DFT results

V2Sn (space group I4/mmm), ε_biax = +2% in the (100) plane
functional: rev-vdW-DF2
remark: without LO-TO splitting
highest Γ-point phonon frequency: 281 cm^-1

CaZrO3 (space group R-3c), on the lattice of SrZrO3
functional: GGA-PBEsol
remark: without LO-TO splitting
highest Γ-point phonon frequency: 728 cm^-1

HfNbCSn (space group P-6m2)
functional: GGA-PBEsol
remark: without LO-TO splitting
highest Γ-point phonon frequency: 619 cm^-1

TaCu3 (space group Pm-3m), using the TaCo3 cell parameters
functional: HSE12
remark: without LO-TO splitting
highest Γ-point phonon frequency: 250 cm^-1